ReAl [P4/nmm] | r2SCAN meta-GGA | formation energy -0.36 eV per atom
Ba3P2S8 [P-3m1, no. 164] | HSE06 hybrid DFT | formation energy -1.41 eV per atom